First-principles data

| Crystal | Symmetry | System | Method | Remark | Result |
|---|---|---|---|---|---|
| MnTcF₆ | Fm-3m | spins ferromagnetic | LDA+U | - | largest spin moment on one atom 4.214 μB |
| Sc₂TaCo | Imm2 | +2% biaxial strain in the (010) plane, other dimensions held | r²SCAN | - | density of states within about 0.2 eV of the Fermi level 0.725 states/eV per atom; mean Fermi velocity 3.012 10⁵ m/s; energy relative to the unstrained cell 11.30 meV/atom; mean in-plane stress, positive in tension 4.754 GPa |
| C7H4NiO2S7 | C2/c | - | r²SCAN+D3(BJ) | - | lowest optical phonon at the zone centre (negative if imaginary) 32.34 cm⁻¹ |
| Co₄PtPd₂Ni₃ | P4mm | at 10 GPa | PET-OMat-S (machine-learned potential) | - | volume 12 Å³ per atom |
| Zr₃TiTe₈ | C2/m | - | rev-vdW-DF2 | - | lattice constant a 27.30 Å; lattice constant b 3.889 Å; lattice constant c 6.751 Å; density 6.417 g/cm³; mean distance to the nearest neighbour 2.856 Å; β of the conventional cell 104.2 ° |
| Sn3As4 | P-43m | at 1 GPa | MS2 | - | hole mass (harmonic mean over directions) 0.357 m_e |
| RhCo₂Pt₂Al₅ | P4/mmm | - | TM | - | density of states within about 0.2 eV of the Fermi level 0.376 states/eV per atom; spin polarisation near the Fermi level 30.36 %; largest spin moment on one atom 0.504 μB |
| C₆H₁₂Se₂ | P-1 | at 0.5 GPa | rVV10 | - | electron effective mass 2.42 electron masses |
| BeSc₂SiN₄ | I-42m | - | PET-OMat-S (machine-learned potential) | without LO-TO splitting | highest zone-center phonon 718 cm⁻¹ |
| Ge₅Si₄C | Imm2 | -0.5% biaxial strain in the (001) plane | GFN1-xTB (tight binding) | - | calculated band gap 0.0 eV |
| Sr3Sb2O8 | R-3m | +2% biaxial strain in the (0001) plane, other dimensions held | GW (G0W0 from r²SCAN) | - | calculated smallest direct gap 5.002 eV |
| indium(I) selenide | Fmm2 | at 3 GPa | r²SCAN | doubtful: it relaxed to a cell whose proportions differ from the given one's by over 8% | density of states within about 0.2 eV of the Fermi level 0.341 states/eV per atom; mean Fermi velocity 7.533 10⁵ m/s |
| In₂Al₃As₄Bi | I-4m2 | - | r²SCAN | - | formation energy -0.4 eV per atom |
| Cu₄InGaAl₂S₈ | Amm2 | - | HSE06 | - | calculated smallest direct gap 1.984 eV |
| FeGaZn | Pmmm | - | GGA-PBEsol | - | density of states within about 0.2 eV of the Fermi level 0.519 states/eV per atom; mean Fermi velocity 4.152 10⁵ m/s; spin polarisation near the Fermi level -27.62 %; largest spin moment on one atom 1.137 μB |
| MnRh5Ni2 | I4/mmm | - | PET-OMat-S (machine-learned potential) | - | shear modulus (Hill average) 103.1 GPa; Young's modulus (Hill average) 242.0 GPa; elastic constant C11 205.1 GPa; elastic constant C12 54.51 GPa; elastic constant C13 93.62 GPa; elastic constant C33 227.8 GPa |